First-principles data

| crystal | symmetry | case | functional | remark | result |
|---|---|---|---|---|---|
| wurtzite AlN | No. 186 | (Hf_Al–S_N) defect complex, in its lowest form at each charge | DFT (r2SCAN) | the pair may not be bound; not checked against measurements | lowest of the three principal elastic dipole components, charge +2, Fermi level pinned to the VBM (positive = lattice dilation) 25.2 eV; P2 (principal elastic dipole components ordered P1 ≤ P2 ≤ P3, positive = expansive), q = +2, EF = E_VBM 25.2 eV; highest principal component of the elastic dipole tensor, P_max (charge state +2, Fermi level at the valence band maximum, positive for expansion of the host) 30.4 eV |
| a-HfO2 with OH at 6.7 per nm², then bromine-substituted (Br for OH, 6.7 per nm²) | - | recoil ejection of HfBr3 from the surface, kick along the outward normal to the group HfBr3 as a whole with ligands that it shared with its neighbours, which has 2 Hf-O and 1 Br-Hf bonds to the surface and whose Hf lies 2.07 Å below the highest atom, 1.19 nm² cell at 0 K, one trajectory after a recoil of 10.58 eV, the departing fragment being the kicked atoms with any ligands that hung on them, less any that have broken away | r2SCAN molecular dynamics | a learned potential made the glass | peak retarding force on the leaving fragment 4.44 eV/Å; rise of the departing fragment at the peak restoring force 0.56 angstrom |
| InGaZnO4 (amorphous, 6.9 surface OH per nm²) | - | surface Ga atom (bonded to 4 O, and to O of the adsorbate; 1.0 Å below the adsorbate-free surface's top heavy atom) beside the adsorbed product of the step O-Ti(OiPr)3* + H2O → O-Ti(OH)(OiPr)2* + iPrOH (earlier: Ti(OiPr)4 binds at O-H and loses OiPr as iPrOH), coverage 0.86 per nm² | r2SCAN ΔSCF on r2SCAN+rVV10 geometries | its lab check passed, but had no case like this; one small patch, and a learned potential made the glass; the surface is metastable, as it has a lower form; the product may have lower forms | ΔBE(Ga 2p3/2) vs. the substrate peak 0.30 eV; Ga 2p3/2 initial-state shift vs. the substrate line -0.07 eV; final-state term of ΔEB(Ga 2p3/2) relative to the substrate peak 0.37 eV |
| Nb/InP(110) (single adatom, bare surface) | - | - | r2SCAN+rVV10 | this method missed its lab check on metal adatoms; one such structure, met by chance | adsorption energy relative to the gas-phase atom after incorporation into or restructuring of the surface -4.988 eV |
| clean W(110) surface | - | C atom (in C5H13O2Si; bonded to 3 H and C) of reacted Si(nPr)(OMe)3 (split into C5H13O2Si (on W) and CH3O (on W)), coverage 0.67 per nm² | r2SCAN ΔSCF on r2SCAN+rVV10 geometries | not checked against measurements; other products may be lower; the hole is probably overscreened in this small cell; a charge-transfer final state, so the main line may lie higher | core-level C 1s binding-energy shift (relative to C bonded to 3 H and C in gaseous Si(nPr)(OMe)3, after adding the adsorbate-free surface's work function) -0.13 eV; final-state (screening) part of the C 1s shift (relative to C bonded to 3 H and C in gaseous Si(nPr)(OMe)3, after adding the adsorbate-free surface's work function) -1.08 eV |
| organosilicate glass (SiCOH) with CH3/Si = 1 (Si22C22O33H66 model) | - | reaction Si-CH3 + H2S → Si-SH + CH4 of one molecule with one Si-CH3 bond, at one 1.85 Å bond picked for a low transition state, with the attacked Si bonded to 2 O and 2 C, and the leaving C to 3 H and 1 Si at angles of 111°, 111° and 113° to the bond, at the transition state | r2SCAN+rVV10 | the glass is a bond-switching model | imaginary wavenumber ν̃‡ with the spectator glass atoms fixed 450 1/cm; distance of the departing carbon atom from the attacked silicon atom 2.18 angstrom; internuclear distance r between the attacked silicon and the sulfur of the attacking molecule 2.64 angstrom; S(molecule)–H(transferred) distance 1.88 angstrom; r(leaving C···transferred H) 1.24 angstrom |
| the reaction COOH* → CO* + OH* on Hf/N-terminated HfN(100) | - | - | rev-vdW-DF2 | not checked against measurements | reaction energy at infinite separation of the adsorbed species -0.64 eV |
| diamond cubic Si | - | (Au_Si–Mn_i) defect complex, charge -1, spin 5/2, about C3v symmetry, nucleus: Si with 3 Si at 2.33 to 2.39 Å, 1 Au at 2.43 Å and 1 Mn at 2.76 Å, 2.76 Å from the atom with the most spin, mean of 3 alike | hybrid DFT (HSE06) | sensitive to the k-mesh; rough, as it's sensitive to the k-mesh; the isotropic part lacks core polarization | smallest-magnitude principal value of the ²⁹Si hyperfine tensor -4.79 MHz; intermediate-magnitude principal value of the ²⁹Si hyperfine tensor -5.33 MHz; largest-magnitude principal component of A(²⁹Si) -8.79 MHz |
| wurtzite GaN | No. 186 | (Sc_Ga–N_i) defect complex, charge +2, spin 1/2, about Cs symmetry, nucleus: Ga with 4 N at 1.91 to 2.01 Å, 4.54 Å from the atom with the most spin, mean of 2 alike | PBEsol on HSE06 geometries | the sign means little, as η is near 1 | ⁶⁹Ga quadrupole coupling constant 18.8 MHz |
| (101)-oriented alpha-cristobalite SiO2 with 4.9 Q3 Si-OH surface sites per nm² | - | band of the Si-O stretch of OH bonded to Si (the lower in wavenumber of 2 such; 2 modes per cell) at the reacting site after the step O-Ru(C5H5)(CO)2* + H2O → O-Ru(OH)(CO)2* + CpH (earlier: RuCpEt(CO)2 binds at O-H and loses Et as C2H6), 1.6 nm² cell | r2SCAN+rVV10 | such values missed their lab check in r2SCAN+rVV10; the product may have lower forms | harmonic band position averaged over modes with intensities as weights 924 1/cm; harmonic wavenumber after deuteration (H → D) 932 1/cm |
| Al3Pt2 | No. 164 | free-standing 0.76 nm diameter [2-1-10] nanowire, 12 atoms per repeat, as Al7Pt5 | DFT (r2SCAN) | this method missed its lab check on elements' work functions | Φ 4.42 eV |
| HO2⁻-mediated Ge–H bond oxidation of the SiGe model cluster Ge(SiH3)2(OH)–H in aqueous solution | - | 3 further explicit waters, etchant at 1 mol/L, one-step oxidation | ωB97M-V/SMD//B3LYP-D4 | this method missed its lab check; probably too high, as this functional overestimates saddles with a long O-O bond; ωB97M-V's barriers for Ge and SiGe are far above those from measured etch rates | in vacuo electronic energy contribution to the free energy of activation at 25 °C -10.3 kJ/mol; continuum solvation component of the Gibbs free energy barrier at 25 °C 70.3 kJ/mol; zero-point vibrational energy (ZPVE) contribution to the Gibbs energy of activation at 25 °C 0.6 kJ/mol; ΔH_therm contribution to ΔG‡(25 °C) 0.9 kJ/mol; entropy term (-TΔS) of the free energy barrier at 25 °C 51.4 kJ/mol |
| cubic AlSb | - | point defect Mn_Al, charge -1, 5 unpaired electrons, no free-carrier scattering, 1e20 defects/cm³ | r2SCAN + T-matrix and Boltzmann transport | this method missed its lab check on dopants that give free carriers; the defect's scattering is probably a little low; leaves out scattering by the defect's spin or reorientation | decrease in the lattice contribution to the thermal conductivity at room temperature 49 %; excess thermal resistivity at room temperature 16 m K/kW |
| amorphous Ga-Zn-O with Ga:Zn = 2:1 | - | O atom (neighbours Ga at 1.92 Å (which has 4 O), Zn at 1.94 Å (4 O), Zn at 2.00 Å (4 O), Zn at 2.16 Å (4 O)), defect-free, quenched sample 4, 1 eV broadening, energy scale calibrated to ZnO's measured peak | r2SCAN with half a core hole | such values missed their lab check; a learned potential made the glass | E_onset (O K-edge, σ = 0.25 Mb) 532.29 eV; normalized first moment of the O K-edge XAS spectrum over 528–548 eV 539.13 eV; 1st peak energy in O K-XANES (of 4 peaks) 534.9 eV; O K-edge photoabsorption peak location (no. 2 of 4) 539.0 eV; O K-edge absorption peak energy (3rd of 4 peaks) 541.5 eV; 4th peak energy in O K-XANES (of 4 peaks) 544.7 eV |
| beta-Ga2O3 | No. 12 | (Fe_Ga–Hf_Ga) defect complex, charge +1, spin 5/2, on the Ga site with 6 O at a mean 2.00 Å and the Ga site with 6 O at a mean 2.00 Å, about C1 symmetry, nucleus: O with 2 Ga at 1.84 to 1.95 Å and 1 Fe at 1.92 Å, 1.92 Å from the atom with the most spin | r2SCAN on HSE06 geometries | - | quadrupolar coupling constant χ of oxygen-17 3.90 MHz; Voronoi atomic spin population ρ 0.180 electrons |
| amorphous In-Ga-Zn oxide (In:Ga:Zn = 3:1:1) | - | Zn atom (bonded to 4 O; 2.54 Å from the defect) at interstitial H (charge +1; as a hydroxyl; nearest metals In at 2.4 Å, Zn at 2.5 Å, Zn at 2.6 Å, In at 2.6 Å and In at 2.6 Å) | HSE06 on r2SCAN geometries | such values missed their lab check; a learned potential made the glass | ⁶⁷Zn NQCC (C_Q) 25.2 MHz |